Calculated properties

CdCu2SiTeS3 (Cm) | r2SCAN | D_calc 4.85 g cm⁻³ | energy above the lowest-energy combination of other phases 59 meV per atom | cohesive energy 3.58 eV/atom
In2Ca3O6 (Pmc2_1) | r2SCAN | D_calc 5.07 g cm⁻³
PdK2S2 (Immm) | r2SCAN+rVV10 | D_calc 3.50 g cm⁻³ | energy above the lowest-energy combination of other phases -83 meV per atom | cohesive energy 3.57 eV/atom
CoNb3Se8 (P2/m) | r2SCAN+rVV10 | D_calc 6.18 g cm⁻³ | energy above the lowest-energy combination of other phases 84 meV per atom | cohesive energy 4.67 eV/atom | D(EF) 0.38 per eV per atom
Bi16Al31ZrSb16 (C2) | r2SCAN+rVV10 | D_calc 5.26 g cm⁻³ | energy above the lowest-energy combination of other phases 67 meV per atom | cohesive energy 3.33 eV/atom
Y2SrF8 (C2/m) | r2SCAN | D_calc 4.78 g cm⁻³ | energy above the lowest-energy combination of other phases 22 meV per atom | cohesive energy 5.96 eV/atom
RhTi3C2 (P6_3/mmc) | r2SCAN | D_calc 6.32 g cm⁻³ | energy above the lowest-energy combination of other phases 50 meV per atom | cohesive energy 6.67 eV/atom | D(EF) 0.31 per eV per atom
SbC2N2H5F6 (P2_1/c) | r2SCAN+rVV10 | D_calc 2.87 g cm⁻³ | energy above the lowest-energy combination of other phases 142 meV per atom | cohesive energy 4.08 eV/atom
LaRbSiS4 (Pnma) | r2SCAN | D_calc 3.31 g cm⁻³ | energy above the lowest-energy combination of other phases -54 meV per atom | cohesive energy 4.74 eV/atom; vs experiment: LaRbSiS4 (orthorhombic): density 3.358 g/cm³ (single crystal, X-ray density)
Ag5Pd3 (Cmmm) | r2SCAN | D_calc 10.94 g cm⁻³ | energy above the lowest-energy combination of other phases 4 meV per atom | cohesive energy 3.40 eV/atom | D(EF) 0.28 per eV per atom
Ta4Sr3O12 (Im-3m) | r2SCAN | D_calc 7.67 g cm⁻³ | energy above the lowest-energy combination of other phases 26 meV per atom | cohesive energy 6.98 eV/atom | D(EF) 0.18 per eV per atom
LaMg8Al4 (I4/mmm) | r2SCAN | D_calc 2.64 g cm⁻³ | energy above the lowest-energy combination of other phases 27 meV per atom | cohesive energy 2.59 eV/atom | D(EF) 0.38 per eV per atom
Ni2LaGeSb (P4/nmm) | r2SCAN | D_calc 8.05 g cm⁻³ | energy above the lowest-energy combination of other phases 10 meV per atom | cohesive energy 4.68 eV/atom | D(EF) 0.45 per eV per atom
IrCa2O5 (Pnma) | r2SCAN+rVV10 | D_calc 5.94 g cm⁻³ | energy above the lowest-energy combination of other phases 61 meV per atom | cohesive energy 5.36 eV/atom
Ca5Si2 (C2/c), non-spin-polarized | r2SCAN | D_calc 1.99 g cm⁻³ | cohesive energy 3.25 eV/atom | D(EF) 0.292 per eV per atom
AlPtU (P-62m) | r2SCAN | D_calc 12.80 g cm⁻³ | energy above the lowest-energy combination of other phases -87 meV per atom | cohesive energy 5.79 eV/atom | D(EF) 0.57 per eV per atom
Rh4C (R-3m), no spin | r2SCAN | D_calc 11.29 g cm⁻³ | cohesive energy 5.58 eV/atom | D(EF) 1.088 per eV per atom
TiSc3N4 (R-3m) | r2SCAN | D_calc 4.59 g cm⁻³ | energy above the lowest-energy combination of other phases 3 meV per atom | cohesive energy 6.61 eV/atom | D(EF) 0.17 per eV per atom
TaSn11Sr4O16 (P1) | r2SCAN | D_calc 5.93 g cm⁻³ | cohesive energy 4.84 eV/atom
BiAg3Te4 (P-1) | r2SCAN+rVV10 | D_calc 7.93 g cm⁻³ | energy above the lowest-energy combination of other phases 36 meV per atom | cohesive energy 2.85 eV/atom
Hf12Ti24C35S (Pmmm), no spin | r2SCAN | D_calc 7.76 g cm⁻³ | cohesive energy 7.35 eV/atom | D(EF) 0.145 per eV per atom
Cu2PbTeSe2 (Imm2) | r2SCAN | D_calc 6.58 g cm⁻³ | energy above the lowest-energy combination of other phases 102 meV per atom | D(EF) 0.61 per eV per atom
LiHf3S6 (P-3m1) | rev-vdW-DF2 | D_calc 6.10 g cm⁻³ | energy above the lowest-energy combination of other phases 13 meV per atom | D(EF) 0.27 per eV per atom
GaInBa2O5 (Imma) | r2SCAN | D_calc 6.33 g cm⁻³ | energy above the lowest-energy combination of other phases -27 meV per atom | cohesive energy 5.09 eV/atom
Y3C (Immm) | r2SCAN+D4 | D_calc 4.48 g cm⁻³ | energy above the lowest-energy combination of other phases 51 meV per atom | D(EF) 0.65 per eV per atom
HfSc2N (Immm) | r2SCAN | D_calc 6.47 g cm⁻³ | energy above the lowest-energy combination of other phases 98 meV per atom | cohesive energy 5.81 eV/atom | D(EF) 0.80 per eV per atom
Ba2Nb15O32 (R-3) | r2SCAN | D_calc 5.78 g cm⁻³ | energy above the lowest-energy combination of other phases -11 meV per atom | cohesive energy 6.80 eV/atom | D(EF) 0.20 per eV per atom
In2BaP2 (P2_1/m) | r2SCAN | D_calc 5.13 g cm⁻³ | energy above the lowest-energy combination of other phases -16 meV per atom | cohesive energy 3.49 eV/atom
Re2NdSi2B (P4/mmm) | r2SCAN | D_calc 10.21 g cm⁻³ | energy above the lowest-energy combination of other phases 34 meV per atom | D(EF) 0.47 per eV per atom
Pb8Te (I4/mmm) | r2SCAN+rVV10 | D_calc 10.81 g cm⁻³ | energy above the lowest-energy combination of other phases 98 meV per atom | cohesive energy 3.05 eV/atom | D(EF) 0.51 per eV per atom
V12Ni (R-3m) | r2SCAN | D_calc 6.36 g cm⁻³ | energy above the lowest-energy combination of other phases 99 meV per atom | cohesive energy 4.62 eV/atom | D(EF) 0.72 per eV per atom
Sr2As (I4/mmm) | r2SCAN | D_calc 4.21 g cm⁻³ | energy above the lowest-energy combination of other phases 88 meV per atom | cohesive energy 3.20 eV/atom | D(EF) 0.24 per eV per atom